First-principles data

1. rhombohedral NaInSe2(01-12) on cubic Ge(111), coincidence cell 3: r2SCAN+rVV10 with HSE06 band edges valence offset (film less substrate) -2.08 eV, conduction offset (film less substrate) -0.974 eV
2. Im-3m Nb(110) on P63/mmc SrAgP(10-10): r2SCAN+rVV10 shortest distance across 2.43 Å, interface dipole 1.04 eV
3. cubic Pt(110)/tetragonal AgGaSe2(101), coincidence cell 3: r2SCAN+rVV10 shortest distance across 2.42 Å, interface dipole 0.508 eV
4. orthorhombic LaFeO3(100)/cubic AlAs(110): r2SCAN+rVV10 work of separation 1.89 J/m², shortest distance across 1.81 Å, interface dipole -1.84 eV